First-principles data

Task: estimate the DFT (LDA) result for V$_{\mathrm{P}}^{0}$ (7-fold site) in U$_{2}$Ni$_{12}$P$_{7}$ in No. 174 (42-atom cell, chemical potentials of the pure elements) (remark: doubtful: it includes the strain energy of another functional's geometry).
Answer: defect formation energy 3.38 eV

Q: What does DFT-PBEsol give for V$_{\mathrm{Ca}}^{0}$ in CaRh$_{3}$Sn$_{2}$ in No. 183 (36-atom cell, chemical potentials of the pure elements)?
A: The defect formation energy is 3.69 eV.

Q: What does MACE-MPA-0 (machine-learned potential) give for a neutral Co-on-W antisite in W2CoPt in I4/mmm (36-atom cell, from the pure elements)?
A: The defect formation energy is 0.13 eV.

Q: What does PET-OMat-S (machine-learned potential) give for V$_{\mathrm{Pd}}^{0}$ in TaPd$_{2}$Cu in No. 139 (32-atom cell, chemical potentials of the pure elements)?
A: The defect formation energy is 2.44 eV.

Q: What does DFT-HSE06 give for Sc$_{\mathrm{La}}^{0}$ in LaScNi$_{4}$ in No. 216 (24-atom cell, chemical potentials of the pure elements) (remark: doubtful: it includes the strain energy of another functional's geometry)?
A: The defect formation energy is -0.86 eV.

Q: What does vdW-DF-C09 give for V$_{\mathrm{Ti}}^{0}$ in Ti$_{2}$AlC in No. 166 (28-atom cell, chemical potentials of the pure elements) (remark: doubtful: it includes the strain energy of another functional's geometry)?
A: The defect formation energy is 5.34 eV.

Q: What does rVV10 give for V$_{\mathrm{Se}}^{0}$ (site 1 of 8) in ZrSn$_{4}$S$_{2}$Se$_{8}$ in No. 156 (45-atom cell, chemical potentials of the pure elements)?
A: The defect formation energy is 0.91 eV.

Q: What does DFT-HSE06 give for a neutral Tl vacancy in Rb2KTlI4 in P2/m (32-atom cell, from the pure elements) (remark: doubtful: it includes the strain energy of another functional's geometry)?
A: The defect formation energy is 2.60 eV.

Q: What does SevenNet-0 (machine-learned potential) give for a neutral Ti-on-Al antisite in Ti2AlO in P63/mmc (32-atom cell, from the pure elements)?
A: The defect formation energy is 0.10 eV.

Q: What does DFT (LDA) give for Cu$_{\mathrm{i}}^{0}$ in InAl$_{5}$P$_{6}$ in No. 21 (24-atom cell, chemical potentials of the pure elements) (remark: doubtful: it includes the strain energy of another functional's geometry)?
A: The defect formation energy is 1.56 eV.

Task: estimate the r2SCAN+D3(BJ)-ATM result for V$_{\mathrm{Y}}^{0}$ in YZnRhGe$_{2}$ in No. 119 (25-atom cell, chemical potentials of the pure elements).
Answer: defect formation energy 4.40 eV

Task: estimate the DFT-HSE06 result for a neutral S vacancy (site 2 of 6) in HgZnS2 in Pm (24-atom cell, from the pure elements) (remark: doubtful: it includes the strain energy of another functional's geometry).
Answer: defect formation energy 1.51 eV

Q: What does DFT-PBEsol give for N$_{\mathrm{C}}^{0}$ (next to 5 Hf and 1 Ta) in Hf$_{4}$TaC$_{3}$N$_{2}$ in No. 8 (30-atom cell, chemical potentials of the pure elements)?
A: The defect formation energy is -1.53 eV.

Q: What does DFT-PBEsol give for Fe$_{\mathrm{Mg}}^{0}$ in MgLa$_{2}$FeO$_{6}$ in No. 148 (40-atom cell, chemical potentials of the pure elements)?
A: The defect formation energy is 2.84 eV.

Q: What does DFT-PBEsol give for Te$_{\mathrm{Pb}}^{0}$ (site 1 of 4) in Pb$_{4}$CdSe$_{2}$Te$_{3}$ in No. 8 (30-atom cell, chemical potentials of the pure elements)?
A: The defect formation energy is 1.69 eV.

Q: What does PET-OMat-S (machine-learned potential) give for a neutral C interstitial in ZrPd14Au in P4/mmm (32-atom cell, from the pure elements)?
A: The defect formation energy is 0.47 eV.